compound & case & theory & remark & result \\
\hline
unmodified (-111) face of monoclinic-phase ZrO$_2$ & etch step *Zr + *OH + HBr(g) → *Zr-Br + H2O(g) (HBr turning OH into H2O; once the site has reacted with 1 HBr), periodic surface cell, 1.33 nm² in area & transition-state theory on ωB97M-V//r2SCAN+rVV10 & not checked against measurements & log10 of the reaction rate per free site (s⁻¹) from the gas at 1 Torr and 600 °C 4.2; log10 k (k in s⁻¹) at 25 °C, starting from the adsorbed state 9.9; log10 k (k in s⁻¹) at 250 °C, starting from the adsorbed state 10.8; log10 k (k in s⁻¹) at 600 °C, starting from the adsorbed state 11.3 \\
SiO$_2$ (amorphous, F coverage 4.1 nm⁻²) & etch step (*O)2SiF2 + HF(g) → (*O)SiF3 + *OH (HF breaking the Si-O back bond), Si center, neighbors before reaction F (1.56 Å), F (1.58 Å), O (1.60 Å) and O (1.61 Å), scission of the 1.61 Å bond, 1.45 nm² cell & transition-state theory on rev-vdW-DF2//r2SCAN+rVV10 & r2SCAN+rVV10 missed its lab check on barriers; one patch of a glass that a learned potential made; one site of one small amorphous model; the surface is metastable, as it has a lower form & log10 of the reaction rate per free site in s⁻¹ from the gas phase at 1 Torr and 25 °C -9.2; log10 of the reaction rate per free site in s⁻¹ from the gas phase at 1 Torr and 250 °C -4.3; log10 of the reaction rate per free site in s⁻¹ from the gas phase at 1 Torr and 600 °C -1.6; log₁₀ of the surface reaction rate constant k (s⁻¹) from the adsorbed state at 25 °C -2.8; log₁₀ of the surface reaction rate constant k (s⁻¹) from the adsorbed state at 250 °C 3.5 \\
F-terminated Si(100)-(2×1), one F per dimer atom & etch step (*Si)2(*SiF)Si• + SF6(g) → (*Si)2(*SiF)SiF + SF5(g) (the dangling bond taking F from SF6), periodic surface cell, 1.18 nm² in area & transition-state theory on HSE06-D3(BJ)//r2SCAN+rVV10 with a ωB97M-V cluster correction & r2SCAN+rVV10 missed its lab check on barriers; semilocal DFT tends to lower or remove radicals' barriers & log10 of the reaction rate per free site (s⁻¹) from the gas at 1 Torr and 25 °C -7.0; log10 of the reaction rate per free site (s⁻¹) from the gas at 1 Torr and 250 °C -2.4; log10 of the reaction rate per free site (s⁻¹) from the gas at 1 Torr and 600 °C 0.2; log10 k (k in s⁻¹) at 25 °C, starting from the adsorbed state 0.3; log10 k (k in s⁻¹) at 250 °C, starting from the adsorbed state 6.0 \\
bare c(4×4)β-reconstructed GaAs(001) surface & reaction HCl(g) → Cl* + H* (dissociative adsorption) at the two atoms of one dimer (bare As and bare As), central dimer of the block, 1.28 nm² surface cell & transition-state theory on rev-vdW-DF2//r2SCAN+rVV10 & r2SCAN+rVV10 missed its lab check on barriers & log10 of the reaction rate per free site in s⁻¹ from the gas at 1 Torr and 400 °C -1.7; log10 of the reaction rate per free site in s⁻¹ from the gas at 1 Torr and 550 °C -0.8; log10 of the reaction rate per free site in s⁻¹ from the gas at 1 Torr and 700 °C -0.1 \\
H-covered (000-1) face of 4H-SiC & reaction CH3(g) + H* → CH4(g) (abstraction by a radical) at a surface C atom, slab model with a 0.98 nm² lateral cell & transition-state theory on ωB97M-V//r2SCAN+rVV10 with a CCSD(T) cluster correction & r2SCAN+rVV10 missed its lab check on barriers & log10 of the reaction rate per free site in s⁻¹ from the gas at 1 Torr and 1100 °C 3.0; log10 of the reaction rate per free site in s⁻¹ from the gas at 1 Torr and 1350 °C 3.3; log10 of the reaction rate per free site in s⁻¹ from the gas at 1 Torr and 1600 °C 3.5 \\
α-AlF$_3$(01-12) with an added AlF$_3$ monomer & ligand transfer F* + SiCl4 → Cl* + SiFCl3, which hands Cl to the added Al atom (originally bonded to 5 F), periodic surface cell, 1.92 nm² in area & transition-state theory on HSE06-D3(BJ)//r2SCAN+rVV10 & r2SCAN+rVV10 missed its lab check on barriers; a higher saddle may lie on the way; the barrier may be largely the molecule's release from another site; the products lie above the transition state & log10 of the reaction rate per free site (s⁻¹) from the gas at 1 Torr and 150 °C -6.7; log10 of the reaction rate per free site (s⁻¹) from the gas at 1 Torr and 250 °C -5.1; log10 of the reaction rate per free site (s⁻¹) from the gas at 1 Torr and 350 °C -4.0; log10 k (k in s⁻¹) at 150 °C, starting from the adsorbed state -2.4; log10 k (k in s⁻¹) at 250 °C, starting from the adsorbed state 0.5; log10 k (k in s⁻¹) at 350 °C, starting from the adsorbed state 2.5 \\
H-terminated Si(001)-(2×1) except at the reaction site & reaction C2H2(g) → C2H2* (addition to dangling bonds; one C atom bonds to each site) at the two atoms of one dimer (bare Ge and bare Ge), slab model with a 2.36 nm² lateral cell & transition-state theory on ωB97M-V//r2SCAN+rVV10 & r2SCAN+rVV10 missed its lab check on barriers & log10 of the reaction rate per free site in s⁻¹ from the gas at 1 Torr and 400 °C 3.2; log10 of the reaction rate per free site in s⁻¹ from the gas at 1 Torr and 600 °C 3.1; log10 of the reaction rate per free site in s⁻¹ from the gas at 1 Torr and 800 °C 3.1; log10 of the reaction rate per free site in s⁻¹ from the gas at 1 Torr and 1000 °C 3.2; log10 k (s⁻¹) for barrier crossing from the adsorbed state, 400 °C 8.4; log10 k (s⁻¹) for barrier crossing from the adsorbed state, 600 °C 9.2 \\
H-terminated GaN(0001)-(2×2) with N adatoms & reaction Al(CH3)3(g) + H* → Al(CH3)2* + CH4(g) (exchange with a surface group; the molecule's C atom bonds to the surface group's H atom, and the rest of the molecule stays on the surface) at a surface N adatom, slab model with a 1.05 nm² lateral cell & transition-state theory on rev-vdW-DF2//r2SCAN+rVV10 & not checked against measurements; a lower path may exist & log10 of the reaction rate per free site in s⁻¹ from the gas at 1 Torr and 700 °C 0.1; log10 of the reaction rate per free site in s⁻¹ from the gas at 1 Torr and 900 °C 0.3; log10 of the reaction rate per free site in s⁻¹ from the gas at 1 Torr and 1100 °C 0.4; log10 k (s⁻¹) for barrier crossing from the adsorbed state, 700 °C 8.7; log10 k (s⁻¹) for barrier crossing from the adsorbed state, 900 °C 9.4; log10 k (s⁻¹) for barrier crossing from the adsorbed state, 1100 °C 9.9 \\
bare α-Al2O3(0001) & etch step *AlCl + HCl(g) → *AlCl-Cl + H (on 1 O) (HCl splitting its H-Cl bond; once the site has reacted with 1 HCl), 1.37 nm² cell & transition-state theory on RPBE//r2SCAN+rVV10 & not checked against measurements; a barrierless path may exist & log10 of the reaction rate per free site (s⁻¹) from the gas at 1 Torr and 250 °C -2.0; log10 of the reaction rate per free site (s⁻¹) from the gas at 1 Torr and 600 °C -0.2; log10 k (k in s⁻¹) at 25 °C, starting from the adsorbed state -2.2; log10 k (k in s⁻¹) at 250 °C, starting from the adsorbed state 4.0; log10 k (k in s⁻¹) at 600 °C, starting from the adsorbed state 7.3 \\
Ge(100)-(2×1), with one Cl on each dimer atom & etch step H(g) → H (on its neighbour Ge), with the surface's Ge-Ge parted (the first reaction of H• near the Ge-Ge back bond of (*Ge)2(*GeCl)GeCl), 1.28 nm² cell & transition-state theory on HSE06-D3(BJ)//r2SCAN+rVV10 & this method missed its lab check on barriers; a lower path may exist; another bond may react more easily; semilocal DFT tends to lower or remove radicals' barriers; the saddle may be that of another motion & log10 of the reaction rate per free site (s⁻¹) from the gas at 1 Torr and 25 °C 5.1; log10 of the reaction rate per free site (s⁻¹) from the gas at 1 Torr and 250 °C 5.3; log10 of the reaction rate per free site (s⁻¹) from the gas at 1 Torr and 600 °C 5.4 \\
clean anatase TiO$_2$ (101) slab & etch step Cl2(g) → Cl (on 1 O) + Cl (on 1 Ti) (Cl2 breaking its Cl-Cl bond), periodic surface cell, 1.16 nm² in area & transition-state theory on ωB97M-V//r2SCAN+rVV10 & not checked against measurements & log10 of the reaction rate per free site (s⁻¹) from the gas at 1 Torr and 25 °C -9.3; log10 of the reaction rate per free site (s⁻¹) from the gas at 1 Torr and 250 °C -4.3; log10 of the reaction rate per free site (s⁻¹) from the gas at 1 Torr and 600 °C -1.5; log10 k (k in s⁻¹) at 25 °C, starting from the adsorbed state -6.2; log10 k (k in s⁻¹) at 250 °C, starting from the adsorbed state 1.5; log10 k (k in s⁻¹) at 600 °C, starting from the adsorbed state 5.7 \\
clean Si(001)-2×1 & reaction PH3(g) → PH2* + H* (dissociative adsorption; PH2 goes to the Si atom and H to the Ga atom) at the two atoms of one dimer (bare Si and bare Ga), 2.36 nm² cell & transition-state theory on RPBE//r2SCAN+rVV10 & r2SCAN+rVV10 missed its lab check on barriers & log10 of the reaction rate per free site in s⁻¹ from the gas at 1 Torr and 400 °C -0.9; log10 of the reaction rate per free site in s⁻¹ from the gas at 1 Torr and 600 °C 0.0; log10 of the reaction rate per free site in s⁻¹ from the gas at 1 Torr and 800 °C 0.5; log10 of the reaction rate per free site in s⁻¹ from the gas at 1 Torr and 1000 °C 1.0 \\
clean Si0.25Ge0.75(001)-2×1, strained to the lattice of Si (−3.0%) & reaction AsH3(g) → AsH2* + H* (dissociative adsorption) at the two atoms of one dimer (bare Si and bare Si), 2.36 nm² cell & transition-state theory on r2SCAN+rVV10 & this method missed its lab check on barriers; one random arrangement of the alloy & log10 of the reaction rate per free site in s⁻¹ from the gas at 1 Torr and 400 °C 4.6; log10 of the reaction rate per free site in s⁻¹ from the gas at 1 Torr and 500 °C 4.3; log10 k (s⁻¹) for barrier crossing from the adsorbed state, 300 °C 8.0; log10 k (s⁻¹) for barrier crossing from the adsorbed state, 400 °C 8.7; log10 k (s⁻¹) for barrier crossing from the adsorbed state, 500 °C 9.2 \\
β-Si$_3$N$_4$(0001) with NH$_2$ and NH coverages of 6.0 and 6.0 nm⁻² & etch step (*N)2ZrF2 + H2O(g) → (*N)ZrF2(OH) + *NH (H2O breaking the Zr-N back bond; once the site has reacted with 1 HF; Zr in place of the reacting Si atom; the site also has a dative bond to *NH; the site also has a dative bond to *NH2), simulation box with 1.50 nm² in-plane area & transition-state theory on r2SCAN+rVV10 & this method missed its lab check on barriers & log10 of the reaction rate per free site in s⁻¹ from the gas phase at 1 Torr and 250 °C -4.4; log10 of the reaction rate per free site in s⁻¹ from the gas phase at 1 Torr and 600 °C -1.9; log₁₀ of the surface reaction rate constant k (s⁻¹) from the adsorbed state at 25 °C -8.9; log₁₀ of the surface reaction rate constant k (s⁻¹) from the adsorbed state at 250 °C -0.1; log₁₀ of the surface reaction rate constant k (s⁻¹) from the adsorbed state at 600 °C 4.5 \\
fluorinated w-ZnO(10-10) (11.9 F/nm²) & ligand transfer F* + HCl → Cl* + HF, which hands Cl to a top Zn atom (originally bonded to 4 F and 1 O), periodic surface cell, 1.34 nm² in area & transition-state theory on ωB97M-V//r2SCAN+rVV10 & r2SCAN+rVV10 missed its lab check on barriers; the surface is metastable, as it has a lower form & log10 of the reaction rate per free site (s⁻¹) from the gas at 1 Torr and 150 °C 4.4; log10 of the reaction rate per free site (s⁻¹) from the gas at 1 Torr and 250 °C 4.0; log10 of the reaction rate per free site (s⁻¹) from the gas at 1 Torr and 350 °C 3.8; log10 k (k in s⁻¹) at 150 °C, starting from the adsorbed state 10.5; log10 k (k in s⁻¹) at 250 °C, starting from the adsorbed state 10.8; log10 k (k in s⁻¹) at 350 °C, starting from the adsorbed state 11.0 \\